Within r2SCAN+rVV10, (1-ethyl-1,4-cyclohexadiene)(ethylbenzene)ruthenium adsorbed on a full inhibitor layer of acetic acid (bound by AcOH → C2H3O2* + ½ H2; 6.7 per nm²) on clean Cu(111) surface (cell footprint 1.48 nm²) (remark: not checked against measurements) is found to have an adsorption energy of the intact molecule, negative when bound of -0.61 eV.
The reaction O-[C3H9Si]* + Co(iPr-amd)2 → O-Co(iPr-amd)* + [C3H9Si]iPr-amd (Co(iPr-amd)2 = bis(N,N'-diisopropylacetamidinato)cobalt) at a full inhibitor layer of (dimethylamino)trimethylsilane (bound by SiMe3(NMe2) + H* → SiC3H9* + C2H7N; 2.8 per nm²) on OH-terminated amorphous SiO2 (4.1 OH nm⁻²) (cell footprint 1.45 nm²) was studied in rev-vdW-DF2//r2SCAN+rVV10 (remark: not checked against measurements; a higher saddle may lie on the way; from a constrained structure, not a true saddle; one patch of a glass that a learned potential made; the slab has a lower form), where its transition-state energy relative to the separated reactants equals 2.38 eV and its surface reaction barrier starting from the adsorbed state equals 3.11 eV.